DFT results

RPBE on rescaled rev-vdW-DF2 geometries run on O in place of one Ti atom 0.6 Å below the Si/Ti-terminated C54-TiSi2(131) surface, axes a < b < c, O relaxes off the site (remark: the same calculation in rev-vdW-DF2 missed its lab check on pure metals; metastable, as the impurity lies lower away from the site) finished: reaction energy for substituting O for Ti, consuming H2O(g) and releasing H2(g) and Ti(s) = 1.55 eV, energy change on moving the impurity to this site from an equivalent site 4.6 Å below the surface = -2.16 eV